Q: What does r2SCAN+D3 give for γ-CuI (space group F-43m) (remark: of the electrons alone, at long wavelengths)?
A: The real part of the refractive index is 2.40 and the optical birefringence is 0.000.
In the lab, CuI (F-43m) shows a refractive index of 2.346 (at 589 nm, 298 K).

Q: What does revPBE give for wurtzite AlN (space group P63mc) (remark: of the electrons alone, at long wavelengths)?
A: The real part of the refractive index is 2.14 and the optical birefringence is 0.0521.
Measurements on it find a refractive index of 2.15 (at 413.3 nm).

Q: What does PBE+D3 give for Ca4PrO(BO3)3 (space group Cm) (remark: of the electrons alone, at long wavelengths)?
A: The real part of the refractive index is 1.80 and the optical birefringence is 0.0396.

Q: What does B3LYP give for rock-salt RbF (space group Fm-3m) (remark: of the electrons alone, at long wavelengths)?
A: The real part of the refractive index is 1.40 and the optical birefringence is 0.000.
In the lab, it shows a refractive index of 1.396 (at 589 nm, 298 K).

Task: estimate the HSEsol result for NaCl-type NaI (remark: of the electrons alone, at long wavelengths).
Answer: real part of the refractive index 1.80 and optical birefringence 0.000
Experimentally, it has a refractive index of 1.85 (emission peak 415 nm).

Task: estimate the RPBE result for chalcopyrite-type ZnGeP2 (remark: of the electrons alone, at long wavelengths).
Answer: real part of the refractive index 3.48 and optical birefringence 0.0592
As measured, it has a refractive index of 3.1 (chalcopyrite, mid-infrared) and a size of the birefringence of 0.039 (single crystal, positive uniaxial).

Q: What does PBE+D3 give for triclinic Ag2Mo2O7 (remark: of the electrons alone, at long wavelengths)?
A: The real part of the refractive index is 2.47 and the optical birefringence is 0.304.

Task: estimate the PBE result for B1 RbCl (remark: of the electrons alone, at long wavelengths).
Answer: real part of the refractive index 1.51 and optical birefringence 0.000
Measurements on it find a refractive index of 1.472 (long-wavelength limit, n infinity).

Task: estimate the PBE0 result for wurtzite CdS (remark: of the electrons alone, at long wavelengths).
Answer: real part of the refractive index 2.25 and optical birefringence 0.0136
As measured, it has a refractive index of 2.5 (visible spectrum) and a size of the birefringence of 0.014 (single crystal, at 550 nm).

Task: estimate the r2SCAN with independent particles and HSE06's gap, at 589 nm result for Si (with r2SCAN cell and atomic positions).
Answer: real part of the refractive index 3.62 and optical birefringence 0.000
When Si (Fd-3m) is measured, the refractive index is 3.4 (rounded).

Q: What does r2SCAN give for cubic CeO2 (r2SCAN+rVV10 optimized structure) (remark: of the electrons alone, at long wavelengths)?
A: The real part of the refractive index is 2.63 and the optical birefringence is 0.000.
As measured, CeO2 (Fm-3m) has a refractive index of 2.2 (fluorite, infrared).

Q: What does RPBE give for C-type Sc2O3 (remark: of the electrons alone, at long wavelengths)?
A: The real part of the refractive index is 2.14 and the optical birefringence is 0.000.
In the lab, it shows a refractive index of 1.88 (at 550 nm).